First-principles data

Q: What does PBE0-D3(BJ)//ωB97X-D3(BJ) give for the unimolecular gas-phase decomposition of Cr(CO)<sub>5</sub>(NH<sub>3</sub>) to Cr(CO)<sub>5</sub> + NH<sub>3</sub> (remark: not checked against measurements)?
A: The bond cleavage energy at 0 K is 1.23 eV.

Q: What does CCSD(T)//ωB97X-D3(BJ) give for the gas-phase dissociation BCl2(NEt2) → BCl2 + NEt2 (remark: not checked against measurements)?
A: The bond cleavage energy at 0 K is 5.41 eV.

Task: estimate the B2GP-PLYP-D3(BJ)//ωB97X-D3(BJ) result for the gas-phase dissociation Cu(nacnac)(C2H4) → Cu(nacnac) + C2H4 (nacnac: N,N'-dimethyl-2,4-pentanediiminato) (remark: not checked against measurements).
Answer: bond cleavage energy at 0 K 1.48 eV